formula	space group	method	result
Nb7Mo	I4/mmm	PET-OMat-S (machine-learned potential)	C11 193.7 GPa; C12 196.2 GPa; C13 149.3 GPa; C33 236.7 GPa; C44 -0.96 GPa
Ca2In	P-62m	DFT (r2SCAN)	density ρ 3.271 g/cc; average nearest-neighbour interatomic distance 3.325 Å; unit cell dimension a 9.061 Å; unit-cell edge length c 4.176 Å; average Ca-site bond length (first coordination sphere) 3.621 Å
Ba3CaS4	Pmma	hybrid DFT (HSE06)	relative energy E_rel (reference: P4/mmm ordering) -1.884 meV atom⁻¹
Ir3Pt2Ag	Cm	SevenNet-0 (machine-learned potential)	volume 16 Å^3/atom